Calculated properties

Within r2SCAN ΔSCF, the hydrogen–vacancy complex (Hᵢ–V_Se) in 2H-tungsten(IV) selenide (2H polytype, at the measured lattice, charge +1, atom: Se with 3 W at 2.51 to 2.53 Å, 4.2 Å from the defect) (remark: such values missed their lab check, which had only other elements) is found to have an EB(Se 3d) − EB(Se 3d, perfect crystal) of 0.47 eV, an initial-state Se 3d binding-energy shift with respect to the pristine crystal of 0.50 eV and a screening contribution to the Se 3d binding-energy shift with respect to the pristine crystal of -0.03 eV.

Within HSE06 ΔSCF on HSE06+D3(BJ) geometries, a Se atom (bonded to 3 W at 2.51 to 2.52 Å; 1.6 Å into the monolayer WSe2 from the interface) in a stack of amorphous HfO2 on monolayer WSe2 (remark: atoms' shifts narrowly missed their lab check; one small model of the interface) is found to have a core-level Se 3d binding-energy shift (relative to the mean line inside the monolayer WSe2) of 0.01 eV.

Se on Si's site next to interstitial Cl in diamond cubic Si in Fd-3m (charge +1, atom: Se with 6 Si at 2.40 to 2.98 Å and 1 Cl at 2.69 Å, part of the defect) was studied in PBEsol ΔSCF on r2SCAN geometries (remark: such values missed their lab check, which had only other elements; one k-point can split like atoms by about 0.3 eV; less sure, as charge may have moved towards the hole), where its Se 3d XPS chemical shift vs. Se on the Si site (q = 0) equals 0.06 eV.